crystal	symmetry	case	method	remark	result
PbSnSSe	R3m	-	LDA	-	bulk elastic modulus 61 GPa
ScInNb$_{2}$O$_{8}$	P2, no. 3	-	r2SCAN	doubtful	hole conductivity effective mass (directional harmonic mean) 2.518 mₑ
InGa$_{2}$N$_{3}$	P3m1, no. 156	under biaxial strain of +2.4% in the (0001) plane	PBEsol+D3(BJ)	-	computed minimum vertical band gap 0.396 eV
In4S5Te	C2/m	-	PET-OMAD-S (machine-learned potential)	-	lowest optical phonon frequency at Γ (imaginary shown as negative) -53.95 1/cm
TaMnIrAl	F$\bar{4}$3m, no. 216	ε_[111] = +0.75%, uniaxial	LDA (VWN)	-	computed band gap E$_{g}$ 0.0 eV
TiPd$_{3}$Si$_{8}$	Pm$\bar{3}$m, no. 221	-	AM05	-	V/N 16 Å³/atom
Ag$_{2}$CoAl$_{3}$	P4/mmm, no. 123	constrained to the Ir$_{2}$CoAl$_{3}$ lattice	PBEsol	-	lowest optical phonon frequency at Γ (imaginary shown as negative) 102.6 1/cm
KS$_{8}$	I4/mmm, no. 139	-	r2SCAN	-	computed band gap E$_{g}$ 0.0 eV